Simulation summary

PET-OMat-S (machine-learned potential) gives MnSTe (F-43m) a volume of 19.4 Å3/atom.